Calculated properties

| crystal | space group | functional | D(E) averaged from about 0.4 eV below to about 0.4 eV above EF [states/eV per atom] |
|---|---|---|---|
| Zr2AgAl | P4/mmm, #123 | vdW-DF-cx | 0.780 |